DFT results

Formula, Symmetry, System, Theory, Result
HfSn2PtS8, P3m1, "Se substituting for S (site 6 of 8), 1 in 24", r²SCAN+rVV10, lattice parameter along the a axis 3.626 Å; lattice parameter c 23.32 Å; mean dopant-site bond length (CN = 3) 2.667 Å; change in average atomic volume 0.688 %
Zn2Pt16Si9, Cm, middle pair, PBEsol, lattice parameter along the a axis 9.501 Å; lattice constant b 11.52 Å; lattice parameter c 7.353 Å; d_min(Zn–Zn) 3.548 Å
NiRuY₂, P4/mmm, "point defect Ta_Y, site fraction 1/16", r²SCAN, lattice parameter along the a axis 3.367 Å; lattice parameter c 6.745 Å; mean dopant-site bond length (CN = 8) 2.680 Å; change in average atomic volume -1.216 %
GaCd₂LiS₄, I-42m, -, PBEsol, lattice parameter along the a axis 5.723 Å; lattice parameter c 10.92 Å; ρ_calc 3.989 g/cc; mean nearest-neighbour (NN) spacing 2.373 Å; avg. distance from S to its 4 NNs 2.444 Å
Ti4Cu3Al, P4mm, "Mo substituting for Ti (site 2 of 4), 1 in 16", r²SCAN, lattice parameter along the a axis 2.991 Å; lattice parameter c 13.10 Å; mean dopant-site bond length (CN = 14) 2.887 Å; change in average atomic volume -0.394 %
AgMgSe₂O₆, C2/m, -, r²SCAN, lattice parameter along the a axis 8.337 Å; lattice constant b 5.443 Å; lattice parameter c 6.480 Å
CrMoNbTa, F-43m, "vanadium at the Mo position, site fraction 1/8", r²SCAN, lattice parameter along the a axis 6.303 Å; mean dopant-site bond length (CN = 8) 2.723 Å; change in average atomic volume -0.451 %
Pt2S2SeTe, P3m1, "Cl substituting for Te (site 2 of 2), 1 in 6", r²SCAN+D3(BJ), lattice parameter along the a axis 3.694 Å; lattice parameter c 20.88 Å; mean dopant-site bond length (CN = 3) 2.620 Å; change in average atomic volume -1.292 %
Zr₂HfS₃Te₃, P1, -, rVV10, lattice parameter along the a axis 3.808 Å; lattice constant b 6.538 Å; lattice parameter c 10.14 Å; ρ_calc 5.648 g/cc; mean nearest-neighbour (NN) spacing 2.662 Å; avg. interlayer spacing 6.510 Å
ordered W₀.₇₅Mo₀.₂₅S₁.₇₅Te₀.₂₅, P3m1, -, rVV10, lattice parameter along the a axis 3.258 Å; lattice parameter c 25.39 Å
SnYBa₂O₆, Fm-3m, -, r²SCAN, lattice parameter along the a axis 8.543 Å
Cu₂SrSe₂, P-3m1, -, HSE06, lattice parameter along the a axis 4.198 Å; lattice parameter c 7.026 Å; ρ_calc 5.771 g/cc; mean nearest-neighbour (NN) spacing 2.629 Å; minimum interatomic distance 2.519 Å